Computed values

Compound; System; Theory; Remark; Result
amorphous In-Zn-O with In:Zn = 5:1; "In atom (bonded to 4 O; to 5 O without the defect; 1.88 Å from the defect) at an O vacancy (charge 0; the missing O was bonded to 3 In; nearest metals In at 1.6 Å, In at 1.9 Å, In at 2.1 Å, In at 3.6 Å and In at 3.6 Å)"; HSE06 on r2SCAN geometries; "such values missed their lab check, which had only other elements; a learned potential made the glass"; nuclear quadrupole interaction constant C_Q(¹¹⁵In) 294 MHz
amorphous InGaZnO_x (In/Ga/Zn molar ratio 2/1/1); "In atom (bonded to 6 O; to 7 O without the defect; 2.25 Å from the defect) at an O vacancy holding one H (charge +1; as H on metal; the missing O was bonded to 3 In and 1 Zn; nearest metals In at 2.0 Å, Zn at 2.0 Å, In at 2.3 Å, In at 2.4 Å and Ga at 3.2 Å)"; DFT-r2SCAN; "such values missed their lab check, which had only other elements; a learned potential made the glass"; "nuclear quadrupole interaction constant C_Q(¹¹⁵In) 211 MHz; asymmetry parameter of the nuclear quadrupole interaction 0.80"
amorphous In-Zn-O with In:Zn = 1:2; "In atom (bonded to 6 O; 2.54 Å from the defect) at an O vacancy holding two H (charge +2; as one H on metal and a hydroxyl; the missing O was bonded to 2 In and 2 Zn; nearest metals Zn at 1.9 Å, In at 2.4 Å, Zn at 2.7 Å, In at 2.7 Å and Zn at 3.1 Å)"; HSE06 on r2SCAN geometries; "such values missed their lab check, which had only other elements; a learned potential made the glass"; nuclear quadrupole interaction constant C_Q(¹¹⁵In) -150 MHz
amorphous In-Ga-Zn oxide (In:Ga:Zn = 1:2:1); "In atom (bonded to 6 O; to 5 O without the defect; 3.92 Å from the defect) at an O vacancy with one H 2.3 Å away (charge -1; as H on metal; the missing O was bonded to 1 In, 2 Ga and 1 Zn; the metals nearest to the vacant site are Ga at 1.6 Å, In at 1.7 Å, Ga at 2.5 Å, Zn at 2.6 Å and In at 3.7 Å)"; HSE06 on r2SCAN geometries; "such values missed their lab check, which had only other elements; a learned potential made the glass; metals trap two of the electrons, and in HSE06 such forms are almost never as stable as charge +1"; nuclear quadrupole interaction constant C_Q(¹¹⁵In) 316 MHz
amorphous InGaZnO_x (In/Ga/Zn molar ratio 4/1/1); "In atom (bonded to 6 O; 3.77 Å from the defect) at an O vacancy with one H 3.6 Å away (charge -1; as H on metal; the missing O was bonded to 2 In, 1 Ga and 1 Zn; the metals nearest to the vacant site are Zn at 1.8 Å, In at 1.8 Å, Zn at 2.5 Å, In at 2.7 Å and In at 3.5 Å)"; LAK on r2SCAN geometries; "such values missed their lab check, which had only other elements; a learned potential made the glass; it may ionize in a larger cell; metals trap two of the electrons, and in HSE06 such forms are almost never as stable as charge +1"; nuclear quadrupole interaction constant C_Q(¹¹⁵In) -165 MHz
amorphous InGaZnO_x (In/Ga/Zn molar ratio 2/1/2); "In atom (bonded to 5 O; 3.99 Å from the defect) at an O vacancy (charge +2; the missing O was bonded to 1 In and 3 Zn; nearest metals Zn at 1.9 Å, Zn at 2.4 Å, Zn at 2.4 Å, In at 2.6 Å and Zn at 3.1 Å)"; LAK on r2SCAN geometries; "such values missed their lab check, which had only other elements; a learned potential made the glass"; nuclear quadrupole interaction constant C_Q(¹¹⁵In) 369 MHz
amorphous In-Ga-O with In:Ga = 3:1; "In atom (neighbours O at 2.05, 2.11, 2.11, 2.12 and 2.47 Å; nearest metal Ga at 3.35 Å; 2.91 Å from the defect) at interstitial H (charge +1; as a hydroxyl; nearest metals Ga at 2.4 Å, In at 2.6 Å, In at 2.7 Å, In at 2.9 Å and In at 3.1 Å)"; HSE06 on r2SCAN geometries; "such values missed their lab check, which had only other elements; a learned potential made the glass"; "nuclear quadrupole interaction constant C_Q(¹¹⁵In) 242 MHz; asymmetry parameter of the nuclear quadrupole interaction 0.70"
amorphous InGaZnO_x (In/Ga/Zn molar ratio 1/4/1); "In atom (bonded to 5 O; 3.36 Å from the defect) at interstitial H (charge -1; as a hydroxyl; nearest metals Zn at 2.4 Å, Ga at 2.5 Å, Zn at 2.6 Å, Ga at 2.6 Å and In at 3.1 Å)"; HSE06 on r2SCAN geometries; "such values missed their lab check, which had only other elements; a learned potential made the glass; metals trap two of the electrons, and in HSE06 such forms are almost never as stable as charge +1; includes a lasting rearrangement of the glass"; nuclear quadrupole interaction constant C_Q(¹¹⁵In) -193 MHz